Calculated properties

Formula & System & Functional & Remark & Activation barrier with respect to the separately adsorbed reactants [eV] \\
\hline
reaction Rh(cod)(Cp)* + O* → Rh(cyclo[CH2CH2CHCHCH2CHCHCH])(Cp)* + OH* on Rh(211) precovered with 7.9 O per nm² & 1.78 nm² cell, cod: 1,5-cyclooctadiene & optB88-vdW//rev-vdW-DF2 & the same calculation in rev-vdW-DF2 missed its lab check on clean surfaces' barriers; the surface itself rearranges; the layer rearranges into a higher form than its reference, and a lower one may exist; an adsorbate's ring lies on the surface, and has nearly left its metal; the barrier may be too high, as the path starts above the reactants' lowest state & 0.93 \\